compound & theory & remark & electron barrier [eV] & hole barrier [eV] \\
\hline
MgCu2-type ZrW$_{2}$(111)/cubic RuTe$_{2}$(111) & r2SCAN+rVV10 with HSE06 band edges & this method failed a lab check: a barrier's change between two metals on one substrate & -0.300 & 1.00 \\